Computed values

rVV10 gives a two-dimensional (2D) nanosheet of monoclinic hafnium niobium sulfide Hf₄NbS₁₀ [C2/m] (1L nanosheet) a density of states within about 0.2 eV of the Fermi level of 0.349 states/eV per atom. DFT-r2SCAN gives monoclinic IrCu intermetallic [C2/m] a density of states within about 0.2 eV of the Fermi level of 1.020 states/eV per atom. r2SCAN+rVV10 gives a sheet of PtNb2Te6 [C2/m] (1 layer) a density of states within about 0.2 eV of the Fermi level of 0.225 states/eV per atom. DFT-PBEsol predicts that tetragonal FeCoPtNi intermetallic [I-4m2] has a density of states within about 0.2 eV of the Fermi level of 0.818 states/eV per atom, a mean Fermi velocity of 3.067 10⁵ m/s, a spin polarisation near the Fermi level of -52.04 %, a shear modulus (Hill average) of 105.4 GPa, a Young's modulus (Hill average) of 275.0 GPa and an elastic constant C11 of 317.1 GPa. HSE03 gives the (100) surface of SrRuRhP2 [I-4m2] (7.9 Å film) a density of states within about 0.2 eV of the Fermi level of 0.310 states/eV per atom. r2SCAN+SOC predicts that the (110) facet of tetragonal TiTa₈ intermetallic [I4/mmm] (t_film = 13.9 Å) has a density of states within about 0.2 eV of the Fermi level of 1.365 states/eV per atom. DFT-HSE06 predicts that the (11-20) facet of trigonal BaLaPd₂Ga₂ intermetallic [P-3m1] (t_film = 4.5 Å) (remark: doubtful) has a density of states within about 0.2 eV of the Fermi level of 0.751 states/eV per atom. HSE12 gives the (10-10) surface of CoMoP2 [P63/mmc] (14.2 Å film) a density of states within about 0.2 eV of the Fermi level of 0.325 states/eV per atom.